{"formula": "monoclinic In2Au5", "sg": "C2/c", "xc": "r2SCAN", "cell volume per atom [Å³ per atom]": 18.8}
{"formula": "orthorhombic CoCr3N", "sg": "Cmcm", "xc": "r2SCAN", "electric field gradient Vzz at Co [×10²¹ V/m²]": -4.47, "quadrupole asymmetry parameter for cobalt": 0.69, "absolute value of eQV_zz/h at the cobalt nucleus [MHz]": 45.4, "highest ν_NQR(Co) [MHz]": 9.22, "electric field gradient Vzz at N [×10²¹ V/m²]": -0.49, "quadrupole asymmetry parameter for nitrogen": 0.50}
{"formula": "tetragonal TaTiSi2Sb2", "sg": "P4mm", "xc": "r2SCAN", "imaginary part of the interband dielectric function at 3 eV": 24, "imaginary part of the interband dielectric function at 5 eV": 17}
{"formula": "tetragonal RuCrGaO6", "sg": "P4_2nm", "xc": "r2SCAN+U", "calculated minimum vertical gap between the valence and conduction bands [eV]": 0.56}